DFT results

compound; space group; system; method; remark; result
β-trisilicon tetranitride; -; interstitial Fe (Fe_i), most stable geometry for each charge state; HSE06; not checked against measurements; "defect relaxation volume in charge state +1 at E_F = E_VBM 1.8 Å³; defect relaxation volume in charge state +1 at E_F = E_CBM 4.0 Å³"
ZrSiO4 (zirconium(IV) silicate); I4_1/amd, #141; interstitial Pt (Pt_i), in the most stable geometry along its diffusion pathway; PBEsol; "a rival form or path lies close; not checked against measurements"; defect relaxation volume for q = 0 11.1 Å³
HfSiO4; I41/amd; Ni on Hf's site, in its lowest form at each charge; HSE06; not checked against measurements; "defect relaxation volume in charge state -1 at E_F = E_VBM -3.0 Å³; defect relaxation volume in charge state -1 at E_F = E_CBM -6.9 Å³"
α-quartz silicon(IV) oxide; P3_221, #154; H–S defect pair (H_i–S_O), most stable geometry for each charge state; HSE06; not checked against measurements; "defect relaxation volume in charge state -1 at E_F = E_VBM 34.9 Å³; defect relaxation volume in charge state -1 at E_F = E_CBM 18.1 Å³; biaxial strain coefficient of the formation energy ((001) plane, tensile strain positive) in charge state -1, Fermi energy at the valence-band maximum -132 meV/%; rate of change of the formation energy with uniaxial-stress tensile strain along [100], q = -1, Fermi energy at the valence band edge, lowest value over orientations -81 meV/%; max ∂E_form/∂ε for [100] uniaxial stress, tension positive, maximum taken over orientations, charge state q = -1, ε_F = VBM -38 meV/%"
HfZrO4 (hafnium zirconate); Pc, #7; W–Al defect pair (W_Hf–Al_Zr), chemically ordered alloy, most stable configuration at every charge state; DD-r²SCAN; not checked against measurements; defect relaxation volume for q = 0 -8.5 Å³
IrO2 (iridium(IV) oxide); P4_2/mnm, #136; diffusion of interstitial N, kick-out configuration with N in place of O at the energy minimum, taken at the highest saddle for 3D migration, with 2 O and 2 Ir around N; r2SCAN; rough, from a coarse k-mesh; V_rel 5.3 Å³
BN; F-43m; C on N's site next to S on N's site, in its lowest form at each charge; HSE06; not checked against measurements; "defect relaxation volume for q = 0 10.8 Å³; lowest (most negative or least positive) strain derivative of the formation energy among defect orientations, (001) biaxial tension, q = 0 -426 meV/%; maximum dE_f/dε over defect orientations for biaxial tensile strain in the (001) plane, charge state 0 -423 meV/%; rate of change of the formation energy with uniaxial-stress tensile strain along [110], q = 0, lowest value over orientations -219 meV/%; maximum ∂E_form/∂ε over orientations, uniaxial tension along [110] with lateral relaxation, charge state 0 -208 meV/%"
rhombohedral lanthanum aluminium oxide; -; vacancy–Si defect pair (V_O–Si_Al), most stable geometry for each charge state; DD-r²SCAN; "rough, as the host's stress is far from linear; not checked against measurements"; "defect relaxation volume in charge state +1 at E_F = E_VBM -4.9 Å³; defect relaxation volume in charge state +1 at E_F = E_CBM -6.2 Å³; biaxial strain coefficient of the formation energy ((001) plane, tensile strain positive) in charge state +1, Fermi energy at the valence-band maximum 120 meV/%; rate of change of the formation energy with uniaxial-stress tensile strain along [100], q = +1, Fermi energy at the valence band edge, lowest value over orientations -3 meV/%; max ∂E_form/∂ε for [100] uniaxial stress, tension positive, maximum taken over orientations, charge state q = +1, ε_F = VBM 46 meV/%"
Mo2C (molybdenum hemicarbide); Pbcn, #60; diffusion of interstitial F, highest-lying saddle-point configuration for fluorine migration in the [001] direction, with 5 Mo and 2 C beside the migrating atom; r2SCAN; rough, from a coarse k-mesh; V_rel 9.7 Å³
MoN; Pnma; S trapped at a vacancy of N, S next to 6 Mo and 6 N; r2SCAN; rough, from a coarse k-mesh; V_rel 9.8 Å³
wurtzite zinc monoxide; P6_3mc, #186; Na–Li defect pair (Na_Zn–Li_Zn), most stable geometry for each charge state; DD-r²SCAN; "the pair may not be bound; not checked against measurements"; "defect relaxation volume in charge state -2 at E_F = E_VBM 1.7 Å³; defect relaxation volume in charge state -2 at E_F = E_CBM -3.3 Å³; biaxial strain coefficient of the formation energy ((001) plane, tensile strain positive) in charge state -2, Fermi energy at the valence-band maximum -22 meV/%; dE^f/dε under [100] uniaxial tension, charge state -2, E_F = E_V -6 meV/%"
wurtzite gallium mononitride; -; Sn–Li defect pair (Sn_Ga–Li_Ga), most stable geometry for each charge state; r2SCAN; not checked against measurements; "defect relaxation volume for q = 0 7.3 Å³; formation energy sensitivity to equibiaxial tensile strain in the (001) plane for the defect with charge 0, ∂E_form/∂ε -142 meV/%; rate of change of the formation energy with uniaxial-stress tensile strain along [100], q = 0, lowest value over orientations -74 meV/%; maximum ∂E_form/∂ε over orientations, uniaxial tension along [100] with lateral relaxation, charge state 0 -28 meV/%"
zincblende gallium monoarsenide; F-43m, #216; Mg–Ga defect pair (Mg_Ga–Ga_As), most stable geometry for each charge state; r2SCAN; -; "defect relaxation volume in charge state +3 at E_F = E_VBM 23.0 Å³; defect relaxation volume in charge state +3 at E_F = E_CBM 76.2 Å³; biaxial strain coefficient of the formation energy ((001) plane, tensile strain positive) in charge state +3, Fermi energy at the valence-band maximum -119 meV/%; rate of change of the formation energy with uniaxial-stress tensile strain along [110], q = +3, Fermi energy at the valence band edge, lowest value over orientations -59 meV/%; max ∂E_form/∂ε for [110] uniaxial stress, tension positive, maximum taken over orientations, charge state q = +3, ε_F = VBM -58 meV/%"
CaF2; Fm-3m; La on Ca's site next to Na on Ca's site, in its lowest form at each charge; r2SCAN; not checked against measurements; "defect relaxation volume for q = 0 10.7 Å³; lowest (most negative or least positive) strain derivative of the formation energy among defect orientations, (001) biaxial tension, q = 0 -89 meV/%; maximum dE_f/dε over defect orientations for biaxial tensile strain in the (001) plane, charge state 0 -80 meV/%; rate of change of the formation energy with uniaxial-stress tensile strain along [110], q = 0, lowest value over orientations -24 meV/%; maximum ∂E_form/∂ε over orientations, uniaxial tension along [110] with lateral relaxation, charge state 0 -18 meV/%"
baddeleyite (zirconium(IV) oxide); -; vacancy–Sc defect pair (V_O–Sc_Zr), most stable geometry for each charge state; r2SCAN; not checked against measurements; "defect relaxation volume in charge state -1 at E_F = E_VBM -0.7 Å³; defect relaxation volume in charge state -1 at E_F = E_CBM -0.8 Å³; biaxial strain coefficient of the formation energy ((001) plane, tensile strain positive) in charge state -1, Fermi energy at the valence-band maximum -40 meV/%; dE^f/dε under [100] uniaxial tension, charge state -1, E_F = E_V -40 meV/%"
Al (aluminium); Fm-3m, #225; diffusion of interstitial Br, highest saddle point for 3D diffusion, Br coordinated by 8 Al, host Al displaced from lattice sites; r2SCAN; rough, from a coarse k-mesh; V_rel 40.0 Å³
ZnTe; F-43m; Ge on Zn's site, in its lowest form at each charge; HSE06; not checked against measurements; "defect relaxation volume in charge state +1 at E_F = E_VBM 14.1 Å³; defect relaxation volume in charge state +1 at E_F = E_CBM 31.6 Å³; biaxial strain coefficient of the formation energy ((001) plane, tensile strain positive) in charge state +1, Fermi energy at the valence-band maximum -39 meV/%; dE^f/dε under [110] uniaxial tension, charge state +1, E_F = E_V -19 meV/%"
sinoite (disilicon dinitride oxide); -; vacancy–N defect pair (V_O–N_O), most stable geometry for each charge state; HSE06; not checked against measurements; "defect relaxation volume in charge state +1 at E_F = E_VBM 8.4 Å³; defect relaxation volume in charge state +1 at E_F = E_CBM 17.7 Å³; biaxial strain coefficient of the formation energy ((001) plane, tensile strain positive) in charge state +1, Fermi energy at the valence-band maximum -155 meV/%; dE^f/dε under [100] uniaxial tension, charge state +1, E_F = E_V -42 meV/%"
cubic BAs; F-43m; interstitial S, in the lowest form on its migration path; r2SCAN; not checked against measurements; defect relaxation volume for q = 0 23.1 Å³
diamond (carbon); -; N–Mg defect pair (N_C–Mg_C), most stable geometry for each charge state; HSE06; -; "defect relaxation volume in charge state +1 at E_F = E_VBM 9.8 Å³; defect relaxation volume in charge state +1 at E_F = E_CBM 10.6 Å³; biaxial strain coefficient of the formation energy ((001) plane, tensile strain positive) in charge state +1, Fermi energy at the valence-band maximum -506 meV/%; rate of change of the formation energy with uniaxial-stress tensile strain along [110], q = +1, Fermi energy at the valence band edge, lowest value over orientations -282 meV/%; max ∂E_form/∂ε for [110] uniaxial stress, tension positive, maximum taken over orientations, charge state q = +1, ε_F = VBM -219 meV/%"
Mo3Si (trimolybdenum silicide); Pm-3n, #223; Br at a vacancy trap on the Mo sublattice, Br coordinated by 6 Mo and 3 Si; r2SCAN; rough, from a coarse k-mesh; V_rel 6.0 Å³
zincblende gallium monophosphide; -; Si–N defect pair (Si_Ga–N_P), most stable geometry for each charge state; r2SCAN; not checked against measurements; "defect relaxation volume for q = 0 -23.2 Å³; formation energy sensitivity to equibiaxial tensile strain in the (001) plane for the defect with charge 0, ∂E_form/∂ε 146 meV/%; rate of change of the formation energy with uniaxial-stress tensile strain along [110], q = 0, lowest value over orientations 71 meV/%; maximum ∂E_form/∂ε over orientations, uniaxial tension along [110] with lateral relaxation, charge state 0 72 meV/%"
4H-carborundum; -; C–B defect pair (C_i–B_Si), most stable geometry for each charge state; HSE06; not checked against measurements; "defect relaxation volume in charge state +1 at E_F = E_VBM 2.0 Å³; defect relaxation volume in charge state +1 at E_F = E_CBM 2.4 Å³; biaxial strain coefficient of the formation energy ((001) plane, tensile strain positive) in charge state +1, Fermi energy at the valence-band maximum -121 meV/%; rate of change of the formation energy with uniaxial-stress tensile strain along [100], q = +1, Fermi energy at the valence band edge, lowest value over orientations -110 meV/%; max ∂E_form/∂ε for [100] uniaxial stress, tension positive, maximum taken over orientations, charge state q = +1, ε_F = VBM 77 meV/%"
cubic Y2O3; Ia-3; Ge on Y's site next to Si on Y's site, in its lowest form at each charge; r2SCAN; not checked against measurements; "defect relaxation volume in charge state -2 at E_F = E_VBM 4.2 Å³; defect relaxation volume in charge state -2 at E_F = E_CBM -4.5 Å³; lowest (most negative or least positive) strain derivative of the formation energy among defect orientations, (001) biaxial tension, charge state -2, Fermi level at the valence band maximum -52 meV/%; max. slope of formation energy vs. (001) biaxial tensile strain across orientational variants of the defect, q = -2, E_F = VBM -32 meV/%; rate of change of the formation energy with uniaxial-stress tensile strain along [110], q = -2, Fermi energy at the valence band edge, lowest value over orientations -99 meV/%; max ∂E_form/∂ε for [110] uniaxial stress, tension positive, maximum taken over orientations, charge state q = -2, ε_F = VBM 57 meV/%"
tetragonal germanium(IV) oxide; -; Ga–F defect pair (Ga_Ge–F_O), most stable geometry for each charge state; HSE06; not checked against measurements; "defect relaxation volume for q = 0 3.8 Å³; formation energy sensitivity to equibiaxial tensile strain in the (001) plane for the defect with charge 0, ∂E_form/∂ε -72 meV/%; strain derivative of the defect formation energy under uniaxial tension along [100], charge state 0 -20 meV/%"
sapphire (aluminum(III) oxide); -; Zr–Zn defect pair (Zr_Al–Zn_Al), most stable geometry for each charge state; HSEsol; not checked against measurements; "defect relaxation volume for q = 0 15.3 Å³; formation energy sensitivity to equibiaxial tensile strain in the (001) plane for the defect with charge 0, ∂E_form/∂ε -451 meV/%; strain derivative of the defect formation energy under uniaxial tension along [100], charge state 0 -159 meV/%"
wurtzite aluminium nitride; P6_3mc, #186; S–B defect pair (S_N–B_Al), most stable geometry for each charge state; HSE06; not checked against measurements; "defect relaxation volume in charge state -1 at E_F = E_VBM 6.7 Å³; defect relaxation volume in charge state -1 at E_F = E_CBM -0.3 Å³; biaxial strain coefficient of the formation energy ((001) plane, tensile strain positive) in charge state -1, Fermi energy at the valence-band maximum -219 meV/%; rate of change of the formation energy with uniaxial-stress tensile strain along [100], q = -1, Fermi energy at the valence band edge, lowest value over orientations -118 meV/%; max ∂E_form/∂ε for [100] uniaxial stress, tension positive, maximum taken over orientations, charge state q = -1, ε_F = VBM 4 meV/%"
anatase titanium(IV) oxide; I4_1/amd, #141; Y–Mg defect pair (Y_Ti–Mg_Ti), most stable geometry for each charge state; DD-r²SCAN; not checked against measurements; "defect relaxation volume in charge state -1 at E_F = E_VBM 20.2 Å³; defect relaxation volume in charge state -1 at E_F = E_CBM 20.5 Å³; biaxial strain coefficient of the formation energy ((001) plane, tensile strain positive) in charge state -1, Fermi energy at the valence-band maximum -176 meV/%; rate of change of the formation energy with uniaxial-stress tensile strain along [100], q = -1, Fermi energy at the valence band edge, lowest value over orientations -87 meV/%; max ∂E_form/∂ε for [100] uniaxial stress, tension positive, maximum taken over orientations, charge state q = -1, ε_F = VBM -54 meV/%"
diamond cubic elemental silicon; Fd-3m, #227; H–S defect pair (H_i–S_Si), most stable geometry for each charge state; r2SCAN; -; "defect relaxation volume in charge state +1 at E_F = E_VBM 5.4 Å³; defect relaxation volume in charge state +1 at E_F = E_CBM 2.5 Å³; biaxial strain coefficient of the formation energy ((001) plane, tensile strain positive) in charge state +1, Fermi energy at the valence-band maximum -41 meV/%; rate of change of the formation energy with uniaxial-stress tensile strain along [110], q = +1, Fermi energy at the valence band edge, lowest value over orientations -43 meV/%; max ∂E_form/∂ε for [110] uniaxial stress, tension positive, maximum taken over orientations, charge state q = +1, ε_F = VBM 4 meV/%"
CoSi (cobalt monosilicide); P2_13, #198; interstitial Br (Br_i), lowest-energy site, Br coordinated by 3 Co and 3 Si, host Co pushed off lattice sites; r2SCAN; rough, from a coarse k-mesh; V_rel 31.0 Å³
Pt (platinum); Fm-3m, #225; diffusion of interstitial Ar, equilibrium configuration Ar replacing Pt (host Pt ejected), highest transition state for diffusion in 3D, 4-fold Pt coordination; r2SCAN; "run without spin, though r2SCAN would give the crystal moments; rough, from a coarse k-mesh"; V_rel 31.5 Å³
Nb4N3; I4/mmm, #139; diffusion of interstitial H, at the top of the highest barrier on the 3D diffusion pathway, 1 N neighboring H; r2SCAN; rough, from a coarse k-mesh; V_rel 5.0 Å³